First-principles data

* Si3C2Ge [Pmm2], Ga substituting for Si (site 2 of 4), 1 in 12: DFT-PBEsol substitution energy -0.30 eV
* tetragonal NaTaO₃ [P4/mbm], neutral V_Na, 30-atom supercell, referenced to the pure elements: DFT (LDA) defect formation energy 4.56 eV
* ordered In₀.₃₇₅Ga₀.₆₂₅N [P3m1], Zn_In (site 2 of 3), Zn doping level: 16.7%: DFT (LDA) (remark: doubtful: a missing or small moment may come from starting with too little spin, or none) net spin moment of the cell 0.000 μB, largest spin moment on one atom 0.000 μB
* bcc Fe [Im3̄m]: DFT-PBE lattice constant a 2.831 Å, density 8.170 g/cm³, mean distance to the nearest neighbour 2.452 Å, shortest distance between two atoms 2.452 Å; vs lab value: a = 2.93 Å (bcc, highest-temperature allotrope), density 7.8 g/cm³ (99.98% pure)
* HfSnGeSiO8 [C2]: DFT (LDA) (remark: doubtful) hole mass (harmonic mean over directions) 5.525 m_e
* In₃Al₃As₂PBi₃ [Cm]: r²SCAN+rVV10 transverse speed of sound in a polycrystal 2.128 km/s, elastic Debye temperature 229.0 K
* BaSe [I4/mmm], neutral Ba vacancy, under -0.75% of biaxial strain in the (001) plane, 32-atom cell: DFT (LDA) (remark: doubtful) net spin moment of the cell 0.114 μB, largest spin moment on one atom 0.023 μB
* NiFe [P6̄m2], (112̄0) facet, film thickness 7.4 Å: DFT-PBEsol mean distance to the nearest neighbour 2.421 Å, distance between the film's outermost nuclei 6.159 Å, shortest distance between two atoms 2.408 Å